- ordered Hg0.375Zn0.625S [Pm, No. 6], neutral antisite mercury on the zinc sublattice (Hg_Zn) (site 2 of 5), supercell of 32 atoms: r2SCAN meta-GGA average outward displacement of the defect's nearest neighbors 0.161 angstrom, largest atomic shift in the host crystal 0.201 angstrom
- Pt2Pd5Al [Pbam], neutral Pt vacancy, 32-atom cell: r2SCAN meta-GGA average outward displacement of the defect's nearest neighbors -0.039 angstrom, largest atomic shift in the host crystal 0.216 angstrom
- ZnPd5P [P4/mmm, No. 123], neutral antisite phosphorus on the zinc sublattice (P_Zn), supercell of 28 atoms: r2SCAN meta-GGA average outward displacement of the defect's nearest neighbors 0.000 angstrom, largest atomic shift in the host crystal 0.463 angstrom
- ScAuGa [P-6m2], neutral Sc vacancy (site 1 of 2), 36-atom cell: r2SCAN meta-GGA average outward displacement of the defect's nearest neighbors -0.126 angstrom, largest atomic shift in the host crystal 0.539 angstrom
- Mg4HfSnO8 [F-43m], neutral O vacancy (next to 1 Hf and 3 Mg), 28-atom cell: HSE06 hybrid DFT average outward displacement of the defect's nearest neighbors 0.049 angstrom, largest atomic shift in the host crystal 0.081 angstrom
- Al4In3As4Sb3 [P1, No. 1], neutral antisite antimony on the indium sublattice (Sb_In) (next to 4 Sb), supercell of 42 atoms: r2SCAN meta-GGA average outward displacement of the defect's nearest neighbors 0.143 angstrom, largest atomic shift in the host crystal 0.272 angstrom
- Ge2VF8 [C2/m, No. 12], neutral vacancy on the fluorine sublattice (v_F) (next to 1 Ge), supercell of 33 atoms: r2SCAN+D3(BJ) average outward displacement of the defect's nearest neighbors 0.392 angstrom, largest atomic shift in the host crystal 1.244 angstrom
- K3B6O10Cl [R3m, No. 160], neutral vacancy on the boron sublattice (V_B) (4-fold site), supercell of 60 atoms: r2SCAN meta-GGA average outward displacement of the defect's nearest neighbors 0.231 angstrom, largest atomic shift in the host crystal 0.480 angstrom
- LuCu2O4 [I41/a], neutral Cu-on-Lu antisite, 28-atom cell: r2SCAN meta-GGA average outward displacement of the defect's nearest neighbors -0.023 angstrom, largest atomic shift in the host crystal 0.149 angstrom
- Cd5PbS3Se3 [Cm, No. 8], neutral vacancy on the selenium sublattice (V_Se) (site 3 of 3), supercell of 36 atoms: HSE06 hybrid DFT average outward displacement of the defect's nearest neighbors -0.283 angstrom, largest atomic shift in the host crystal 0.729 angstrom
- Rh2TaMg [I4/mmm, No. 139], neutral vacancy on the rhodium sublattice (V_Rh), supercell of 32 atoms: r2SCAN meta-GGA average outward displacement of the defect's nearest neighbors -0.031 angstrom, largest atomic shift in the host crystal 0.107 angstrom
- Al3AgNi [R3m, No. 160], neutral vacancy on the nickel sublattice (V_Ni), supercell of 35 atoms: r2SCAN meta-GGA average outward displacement of the defect's nearest neighbors 0.021 angstrom, largest atomic shift in the host crystal 0.179 angstrom
- MgTaPd6 [P4/mmm], neutral Pd vacancy (next to 4 Mg and 8 Pd), 32-atom cell: r2SCAN meta-GGA average outward displacement of the defect's nearest neighbors -0.014 angstrom, largest atomic shift in the host crystal 0.036 angstrom
- Ga6N3P2As [Pm, No. 6], neutral vacancy on the phosphorus sublattice (V_P) (site 1 of 2), supercell of 24 atoms: r2SCAN meta-GGA average outward displacement of the defect's nearest neighbors -0.177 angstrom, largest atomic shift in the host crystal 0.387 angstrom
- Fe4ZnGaC2 [P-6m2], neutral Fe-on-Zn antisite, 32-atom cell: DFT (PBEsol) average outward displacement of the defect's nearest neighbors -0.011 angstrom, largest atomic shift in the host crystal 0.023 angstrom
- GaAl2PSb2 [P1], neutral P-on-Sb antisite (site 2 of 4), 24-atom cell: r2SCAN meta-GGA average outward displacement of the defect's nearest neighbors -0.187 angstrom, largest atomic shift in the host crystal 0.190 angstrom